DFT results

| crystal | symmetry | case | method | remark | result |
|---|---|---|---|---|---|
| cubic IrAl | Pm-3m, No. 221 | Ni_Al at the (110) APB, with a shift of 1/2[1-11], after sliding sideways from the ideal structure | r2SCAN | not checked against measurements; the reference site may not be converged | segregation energy (on the site nearest the fault plane, negative if bound) 0.446 eV; segregation energy (on the lowest site near the fault, negative if bound) 0.305 eV |
| monoclinic hafnium oxide | P2_1/c, No. 14 | (H_{i} + O_{i}) complex, in its lowest form at each charge | HSE06 | not checked against measurements | change in formation energy at a hydrostatic volume change of -1.5% (charge -1, Fermi level at the valence band top) 108 meV; change in formation energy at a hydrostatic volume change of +1.5% (charge -1, Fermi level at the valence band top) -77 meV; change in formation energy at -2% biaxial strain in the (001) plane (charge -1, Fermi level at the valence band top) 112 meV; change in formation energy at +2% biaxial strain in the (001) plane (charge -1, Fermi level at the valence band top) -37 meV; change in formation energy at -1% strain under uniaxial stress along [100] (charge -1, Fermi level at the valence band top) 7 meV; change in formation energy at +1% strain under uniaxial stress along [100] (charge -1, Fermi level at the valence band top) 0 meV |
| two-atom system of uncharged Ne and Te in free space | - | lowest electronic state found, head-on collision, by centre-of-mass energy | scalar-relativistic CCSD(T) | not checked against measurements | distance of closest approach (at 1 eV) 2.286 Å; distance of closest approach (at 3 eV) 1.864 Å; distance of closest approach (at 10 eV) 1.497 Å; distance of closest approach (at 30 eV) 1.235 Å; distance of closest approach (at 100 eV) 0.976 Å; distance of closest approach (at 300 eV) 0.739 Å |
| a-As2Se3 | - | reaction As-Se + H2O → As-OH + H-Se of one molecule with one As-Se bond, at one 2.4 Å bond picked for a low transition state and for a low product, with the attacked As bonded to 3 Se, and the leaving Se to 2 As at an angle of 86° to the bond | rev-vdW-DF2 on r²SCAN+rVV10 geometries | not checked against measurements; a learned potential made the glass | energy of the molecule beside the bond before it reacts (relative to the free gas and the empty glass) 0.71 eV |
| gas-phase reaction [Lu(NH2)3]2 → 2 Lu(NH2)3 | - | - | ωB97M(2)//PBE0-D3(BJ) | not checked against measurements | dissociation enthalpy at 298 K 297.1 kJ/mol |
| W_3 on O-terminated TiN(111), O filling every site of the next N layer | - | lowest form found, unreacted with the surface | PBEsol | the same calculation in r2SCAN+rVV10 missed its lab check; rests on an intact structure that is metastable against reacting with the surface; an idealized termination | binding energy per atom against isolated adatoms (positive if bound) 0.45 eV; energy to detach one atom as an isolated adatom 1.81 eV; energy per atom relative to the bulk metal 3.65 eV; binding energy per atom against free atoms (positive if bound) 5.49 eV |
| the gas-phase ligand exchange WF6 + SiH2I2 → WF5I + SiH2FI | - | - | transition-state theory with Eckart tunneling on PBE0-D3(BJ)//ωB97X-D3(BJ) | not checked against measurements | log10 of the rate constant in cm³ molecule⁻¹ s⁻¹ (100 °C, high-pressure limit) -32.7; log10 of the rate constant in cm³ molecule⁻¹ s⁻¹ (200 °C, high-pressure limit) -29.0; log10 of the rate constant in cm³ molecule⁻¹ s⁻¹ (300 °C, high-pressure limit) -26.5; log10 of the rate constant in cm³ molecule⁻¹ s⁻¹ (400 °C, high-pressure limit) -24.8 |
| HfSiO4 | I41/amd | B on Si's site, charge +1, spin 1, about C2v symmetry, nucleus: Hf with 8 O at 2.07 to 2.46 Å, 2.46 Å from the atom with the most spin | HSE06 | a lower, rearranged state exists | net spin on the atom (in its Voronoi cell) -0.014 electrons; net p spin on the atom (in its PAW sphere) -0.001 electrons; net d spin on the atom (in its PAW sphere) -0.012 electrons |
| gas-phase reaction [WO2Cl2]2 → 2 WO2Cl2 | - | - | a collision-limit estimate on CCSD(T)//PBE0-D3(BJ) | not checked against measurements; at the collision or kT/h limit | log10 of an upper bound on the high-pressure rate constant in s⁻¹ (200 °C) 13.0 |
| methylated amorphous SiO2 with 2.8 Si-CH3/nm² and 1.4 OH/nm² (model of SiOCH) | - | reaction O-H* + Ru(tmm)(CO)3 → O-Ru(CO)3(tmm·H)* (Ru(tmm)(CO)3 = tricarbonyl(trimethylenemethane)ruthenium) at a full inhibitor layer of butyl(dimethylamino)dimethylsilane (bound by SiMe2(nBu)(NMe2) + H* → SiC6H15* + C2H7N; 0.7 per nm²), 1.45 nm² cell, gas at 10 Pa | transition-state theory on HSE06-D3(BJ)//r²SCAN+rVV10 | not checked against measurements; a higher saddle may lie on the way; an unconfirmed saddle; one patch of a glass that a learned potential made; the product can fall back, so it assumes a further step that takes 1 s; the slab may have a lower form; with estimated vibrations | log10 of the net rate per site in s⁻¹, ignoring competing reactions (150 °C) -16.6; log10 of the net rate per site in s⁻¹, ignoring competing reactions (250 °C) -16.1; log10 of the net rate per site in s⁻¹, ignoring competing reactions (350 °C) -15.7 |
| 4H-silicon carbide | P6_3mc, No. 186 | (Si_{C} + C_{i}) complex, 4H polytype, charge 0, C1 symmetry, local vibrational mode: the highest of 3, mainly a stretch of C-C | RPBE at r²SCAN's lattice | - | harmonic wavenumber 1231 cm-1 |
| amorphous indium gallium zinc oxide with an atomic ratio of In:Ga:Zn = 3:2:1 | - | O atom (neighbours Zn at 1.94 Å (which has 4 O), In at 2.09 Å (5 O), In at 2.10 Å (5 O)), defect-free, quenched sample 2 | r²SCAN ΔSCF | not checked against measurements; a learned potential made the glass | core-level O 1s binding-energy shift (relative to its element's mean in the defect-free film) -0.37 eV |
| aqueous association reaction ZrCl3(H2O)4⁺ + Cl⁻ = ZrCl4(H2O)2⁰ + 2 H2O | - | - | ωB97M-V/SMD//B3LYP-D4 with no outer waters | this method missed its lab check; the method's mean absolute error on like measurements is 8.1 log units | log10 of the binding constant at 25 °C 8.4; standard Gibbs energy of reaction at 25 °C -47.7 kJ/mol |
| cubic germanium (Ge) | Fd-3m, No. 227 | 1/6[11-2](111) slip, in the glide set, with 10×10²⁰ free holes per cm³ | HSE06 on r²SCAN geometries | not checked against measurements; the cell has little or no gap | unstable stacking fault energy (relaxed only along the normal) 1404 mJ/m²; fault energy after the whole slip (relaxed only along the normal) 59.9 mJ/m² |
| polar o-Hf0.5Zr0.5O2 with 6.25% of the cations replaced by La and 1.56% of the O sites left vacant as compensation | - | (111) film at -2% biaxial strain, one quasi-random Hf15Zr15La2O63 cell, uniform polarization reversal with oxygen crossing the cation planes, through Pbcm | r²SCAN+rVV10 | - | volume per cation site (at the transition state) 32.96 Å³; calculated band gap (at the transition state) 3.93 eV |
| cubic indium oxide | - | point defect Ba_{In}, on the 8a site with 6 O neighbours at a mean 2.18 Å | r2SCAN | - | unpaired electrons (charge 0) 1; unpaired electrons (charge -1) 0.0 |